First-principles data

At the DFT (r2SCAN) level, Ti2WAl (110) in Fm-3m, No. 225 (11.1 Å slab) (remark: doubtful: the average over energy may be far from the value at the Fermi level itself, and can even change the other way) shows a DOS near EF (about ±0.2 eV) of 0.897 states/eV per atom. At the r2SCAN+rVV10 level, a Ga_Fe center in Li2FeBr4 in Cmmm, No. 65 (substituted fraction x = 1/4) shows a total spin moment per cell of 13 Bohr magnetons and a max. atomic spin moment ms of 3.643 Bohr magnetons.